Relaxed structures from a DFT study of a free-standing (001) film of 8 cation layers cut from polar orthorhombic (Pca21) ZrO2; polar axis c, with 2 H2O taken up on each face per 27 Å² cell, faces named by its polarization as cut

They can include metastable forms, forms that only their symmetry keeps from distorting, and reference structures, such as a clean host or a free molecule. Many lattices were held, and may come from another functional. Learned potentials proposed many of the starting structures, and made any amorphous part.

A film (8 H, 36 O and 16 Zr atoms), relaxed in r2SCAN+rVV10:
60
Lattice="5.0622 0 0 0 5.2732 0 0 0 36.2" pbc="T T F"
H 0.046 2.374 6.991
H 5.01 5.011 6.993
H 1.484 0.889 7.513
H 3.573 3.525 7.513
O 2.168 0.176 7.585
O 2.889 2.812 7.585
O 0.323 2.02 7.843
O 4.733 4.657 7.845
Zr 3.609 1.141 8.823
Zr 1.448 3.778 8.823
O 2.334 2.179 9.992
O 2.722 4.816 9.992
O 4.927 0.757 10.393
O 0.13 3.393 10.393
Zr 1.069 1.891 11.588
Zr 3.987 4.527 11.588
O 2.519 0.664 12.561
O 2.538 3.3 12.56
O 0.003 0.479 12.976
O 5.054 3.116 12.976
Zr 3.596 1.883 13.945
Zr 1.461 4.52 13.945
O 2.778 0.277 15.089
O 2.278 2.914 15.088
O 4.815 1.721 15.619
O 0.242 4.358 15.619
Zr 3.992 0.126 16.764
Zr 1.064 2.762 16.764
O 2.513 1.51 17.709
O 2.543 4.146 17.709
O 0.011 1.351 18.162
O 5.045 3.988 18.162
Zr 1.461 0.098 19.106
Zr 3.595 2.735 19.106
O 2.812 1.106 20.238
O 2.243 3.742 20.238
O 4.789 2.632 20.798
O 0.268 5.269 20.798
Zr 3.991 1.051 21.94
Zr 1.065 3.687 21.94
O 2.512 2.352 22.889
O 2.544 4.989 22.889
O 5.058 2.365 23.333
O 5.061 5.001 23.333
Zr 1.443 1.043 24.29
Zr 3.614 3.68 24.29
O 2.395 2.503 25.459
O 2.662 5.139 25.459
O 0.182 1.281 25.93
O 4.874 3.917 25.93
Zr 3.919 0.235 27.065
Zr 1.14 2.872 27.065
O 2.22 1.16 27.964
O 2.838 3.796 27.965
H 1.6 0.449 28.235
H 3.458 3.086 28.236
O 4.718 1.945 28.371
O 0.341 4.582 28.371
H 5.017 1.583 29.209
H 0.044 4.22 29.209

A film (8 H, 36 O and 16 Zr atoms), relaxed in r2SCAN+rVV10:
60
Lattice="5.0622 0 0 0 5.2732 0 0 0 36.1" pbc="T T F"
H 2.461 1.06 7.019
H 4.984 1.062 7.286
O 2.917 0.778 7.817
H 1.337 2.776 7.789
H 3.984 4.707 7.887
O 2.076 3.398 7.96
O 0.337 1.395 8.089
O 4.652 4.067 8.21
Zr 3.658 2.396 9.125
Zr 1.358 4.994 9.168
O 2.406 1.144 10.349
O 2.715 3.803 10.423
O 4.859 1.885 10.642
O 0.289 4.527 10.764
Zr 3.775 0.171 11.75
Zr 1.267 2.794 11.776
O 2.592 1.702 12.939
O 2.538 4.34 12.993
O 0.021 1.099 13.079
O 0.045 3.719 13.146
Zr 1.244 0.021 14.317
Zr 3.808 2.666 14.32
O 2.547 1.083 15.534
O 5.061 1.647 15.611
O 2.522 3.716 15.559
O 0.007 4.289 15.634
Zr 3.783 0.072 16.856
Zr 1.258 2.709 16.858
O 5.049 1.085 18.144
O 2.531 1.655 18.101
O 2.52 4.294 18.111
O 0.001 3.719 18.153
Zr 1.25 0.036 19.397
Zr 3.789 2.673 19.397
O 2.524 1.082 20.649
O 5.048 1.653 20.683
O 2.518 3.718 20.653
O 5.056 4.29 20.686
Zr 3.779 0.059 21.938
Zr 1.26 2.696 21.938
O 5.051 1.079 23.225
O 2.534 1.646 23.184
O 5.051 3.716 23.226
O 2.506 4.283 23.187
Zr 1.243 0.023 24.475
Zr 3.795 2.659 24.475
O 2.456 1.091 25.731
O 2.584 3.727 25.733
O 4.99 1.648 25.802
O 0.05 4.285 25.803
Zr 3.748 0.071 27.017
Zr 1.29 2.708 27.017
O 2.847 1.807 28.126
O 2.191 4.444 28.127
O 0.303 0.929 28.23
O 4.734 3.565 28.229
H 3.52 2.502 28.337
H 1.518 5.139 28.339
H 0.027 1.281 29.081
H 5.008 3.917 29.08

A film (8 H, 36 O and 16 Zr atoms), relaxed in r2SCAN+rVV10:
60
Lattice="5.0622 0 0 0 5.2732 0 0 0 36.1" pbc="T T F"
H 2.47 1.137 7.021
H 4.984 1.14 7.292
O 2.923 0.856 7.82
H 1.341 2.85 7.792
H 3.986 4.785 7.886
O 2.079 3.473 7.966
O 0.342 1.473 8.092
O 4.656 4.146 8.205
Zr 3.665 2.477 9.13
Zr 1.358 5.072 9.167
O 2.403 1.23 10.348
O 2.723 3.889 10.422
O 4.858 1.963 10.65
O 0.294 4.603 10.765
Zr 3.77 0.249 11.749
Zr 1.283 2.872 11.772
O 2.602 1.778 12.936
O 2.541 4.414 12.993
O 0.024 1.152 13.086
O 0.055 3.771 13.15
Zr 1.233 0.064 14.326
Zr 3.831 2.71 14.327
O 2.553 1.115 15.537
O 0.007 1.665 15.614
O 2.527 3.748 15.563
O 0.01 4.306 15.638
Zr 3.772 0.078 16.856
Zr 1.279 2.715 16.858
O 5.052 1.07 18.146
O 2.535 1.648 18.102
O 2.526 4.286 18.114
O 0.009 3.704 18.157
Zr 1.24 0.012 19.4
Zr 3.806 2.65 19.4
O 2.527 1.043 20.652
O 5.053 1.612 20.682
O 2.523 3.679 20.657
O 5.059 4.249 20.687
Zr 3.772 0.007 21.94
Zr 1.272 2.644 21.94
O 5.054 1.02 23.224
O 2.536 1.588 23.189
O 5.053 3.657 23.226
O 2.509 4.225 23.192
Zr 3.803 2.601 24.477
Zr 1.24 5.238 24.477
O 2.457 1.026 25.736
O 2.587 3.662 25.737
O 4.993 1.58 25.801
O 0.051 4.216 25.802
Zr 1.295 2.636 27.018
Zr 3.748 5.272 27.017
O 2.85 1.736 28.13
O 2.193 4.373 28.13
O 0.306 0.859 28.228
O 4.737 3.495 28.228
H 3.523 2.431 28.339
H 1.52 5.068 28.34
H 0.031 1.212 29.079
H 5.011 3.848 29.079

A film (8 H, 36 O and 16 Zr atoms), relaxed in r2SCAN+rVV10:
60
Lattice="5.0622 0 0 0 5.2732 0 0 0 36.5" pbc="T T F"
H 2.575 2.406 6.992
H 2.493 5.042 6.992
O 2.191 0.132 7.828
O 2.876 2.769 7.828
H 0.931 1.273 7.964
H 4.136 3.909 7.964
O 0.314 1.983 8.241
O 4.753 4.62 8.242
Zr 3.673 1.062 9.136
Zr 1.394 3.699 9.136
O 2.366 2.124 10.277
O 2.7 4.761 10.278
O 4.916 0.688 10.742
O 0.151 3.324 10.742
Zr 1.095 1.807 11.901
Zr 3.972 4.443 11.901
O 2.526 0.578 12.879
O 2.541 3.214 12.879
O 0.007 0.377 13.293
O 5.06 3.014 13.293
Zr 3.609 1.788 14.265
Zr 1.457 4.424 14.265
O 2.772 0.186 15.409
O 2.294 2.822 15.409
O 4.831 1.6 15.929
O 0.235 4.237 15.929
Zr 3.993 0.01 17.077
Zr 1.073 2.647 17.077
O 2.522 1.405 18.03
O 2.544 4.042 18.03
O 0.013 1.231 18.47
O 5.053 3.868 18.47
Zr 3.604 2.626 19.424
Zr 1.462 5.263 19.424
O 2.764 1.037 20.572
O 2.302 3.674 20.572
O 4.827 2.448 21.09
O 0.241 5.085 21.09
Zr 3.988 0.847 22.235
Zr 1.079 3.484 22.235
O 2.529 2.259 23.207
O 2.538 4.895 23.207
O 0.01 2.057 23.62
O 5.057 4.694 23.62
Zr 1.442 0.829 24.599
Zr 3.627 3.465 24.599
O 2.682 1.948 25.758
O 2.387 4.585 25.758
O 0.171 0.51 26.222
O 4.899 3.147 26.222
Zr 3.925 1.572 27.364
Zr 1.143 4.209 27.364
O 2.223 0.651 28.26
O 2.846 3.288 28.259
H 1.606 1.361 28.537
H 3.463 3.998 28.536
O 0.346 2.501 28.672
O 4.723 5.138 28.671
H 5.023 0.227 29.508
H 0.045 2.863 29.508

A film (8 H, 36 O and 16 Zr atoms), relaxed in r2SCAN+rVV10:
60
Lattice="5.0622 0 0 0 5.2732 0 0 0 36.6" pbc="T T F"
H 2.582 2.407 7.017
H 2.498 5.044 7.017
O 2.197 0.133 7.854
O 2.882 2.769 7.854
H 0.937 1.273 7.988
H 4.142 3.909 7.988
O 0.319 1.983 8.265
O 4.759 4.62 8.265
Zr 3.679 1.062 9.162
Zr 1.399 3.698 9.161
O 2.371 2.123 10.303
O 2.707 4.759 10.303
O 4.922 0.685 10.767
O 0.155 3.322 10.767
Zr 1.1 1.805 11.926
Zr 3.977 4.441 11.926
O 2.53 0.576 12.906
O 2.545 3.213 12.906
O 0.011 0.374 13.318
O 0.002 3.011 13.318
Zr 3.614 1.786 14.291
Zr 1.46 4.422 14.291
O 2.772 0.187 15.436
O 2.301 2.823 15.436
O 4.84 1.591 15.951
O 0.233 4.227 15.951
Zr 3.996 0.005 17.1
Zr 1.076 2.641 17.1
O 2.525 1.4 18.054
O 2.547 4.037 18.054
O 0.016 1.225 18.494
O 5.055 3.862 18.494
Zr 3.605 2.62 19.447
Zr 1.465 5.256 19.447
O 2.774 1.024 20.594
O 2.297 3.661 20.592
O 4.825 2.446 21.117
O 0.247 5.085 21.118
Zr 3.993 0.846 22.263
Zr 1.076 3.481 22.262
O 2.529 2.252 23.226
O 2.543 4.884 23.232
O 5.056 4.692 23.647
O 0.011 2.062 23.652
Zr 1.451 0.825 24.61
Zr 3.614 3.466 24.631
O 2.695 1.93 25.772
O 2.363 4.569 25.801
O 0.172 0.558 26.215
O 4.854 3.179 26.279
Zr 3.923 1.576 27.393
Zr 1.07 4.281 27.404
O 2.176 0.685 28.287
O 2.825 3.312 28.347
H 1.497 1.334 28.566
O 4.657 5.217 28.639
O 0.348 2.578 28.719
H 3.908 4.583 28.728
H 2.429 2.965 29.155
H 5.05 2.794 29.583
